Computed values

orthorhombic ordered Cs0.5Rb0.5O [No. 44]
functional: DFT (PBEsol)
K0: 26 GPa

orthorhombic ordered In0.5Ga0.5N (100) [No. 31], 6.8 Å thick film
functional: HSE06@PBE
ionisation energy: 6.29 eV

InGa2PAs2 [Imm2], (100) surface, 4.1 Å film
functional: HSE06@PBE
calculated band-gap energy: 2.38 eV

tetragonal NbZrPbBaO6 [No. 139]
functional: DFT (PBE)
remark: doubtful: it includes the strain energy of another functional's geometry
formation enthalpy: -2.58 eV atom⁻¹

TlAlF4 [I4/mcm], Si substituting for Al, 1 in 4
functional: SevenNet-l3i5 (machine-learned potential)
substitutional energy: 2.88 eV

monoclinic WTaGe2Si2 (100) [No. 12], 8.2 Å thick film
functional: DFT (PBE)
workfunction: 4.32 eV

Al2Cl5F, two-dimensional crystal
functional: HSE06@PBE
remark: doubtful
ionisation energy: 8.72 eV

trigonal Hg3PbCd2S3Se3 [No. 157]
functional: r2SCAN meta-GGA
remark: doubtful: it includes the strain energy of another functional's geometry
formation enthalpy: -0.42 eV atom⁻¹

hexagonal CoRh [No. 187]
functional: SevenNet-l3i5 (machine-learned potential)
softest optical mode frequency at q = 0 (negative if unstable): 138.3 cm⁻¹

NaLiAl2S4 [P3m1], (11-20) surface, 9.6 Å film
functional: HSE06@PBE
calculated Eg (direct): 3.400 eV

R-phase FeBiO3
functional: DFT (PBEsol)
lattice parameter a: 5.545 Å
c: 13.63 Å
experiment: a = 5.58, c = 13.9 Å (rhombohedrally distorted perovskite R3c)

MgO [Fm-3m]
functional: HSE06@PBE
calculated Eg (direct): 6.178 eV
experiment: band gap = 7.8 eV (magnesia)